First-principles data

HSE06 on r²SCAN geometries run on reduced-density amorphous InGaZnO4 (ρ = 5.24 g cm⁻³), In atom (neighbours O at 2.03, 2.05, 2.08, 2.11 and 2.54 Å; nearest metal Zn at 3.05 Å; 3.33 Å from the defect) at an O vacancy (charge +1; the missing O was bonded to 3 In and 1 Zn; nearest metals In at 1.6 Å, In at 2.0 Å, In at 2.8 Å, Zn at 2.8 Å and Zn at 3.3 Å) (remark: not checked against measurements; a learned potential made the glass; this method's Ga and In couplings were 30 to 70% too small in two measured radicals; the isotropic part lacks core polarization; this form is never the stable one in HSE06) finished: isotropic ¹¹⁵In HFCC = 46.7 MHz, principal value of A(¹¹⁵In) with the smallest magnitude = 44.2 MHz, intermediate-magnitude principal value of the ¹¹⁵In hyperfine tensor = 44.6 MHz, A_max(¹¹⁵In) (hyperfine principal value of largest magnitude) = 51.1 MHz